Crystal	Space group	Functional	Remark	Mixing energy relative to Rb$_{4}$HFBr$_{2}$ and Cs$_{4}$HFBr$_{2}$ in the P2/m structure [meV/atom]
Rb2Cs2HFBr2	P2/m, #10	r²SCAN+D3(BJ)	doubtful: it includes the strain energy of another functional's geometry	16.20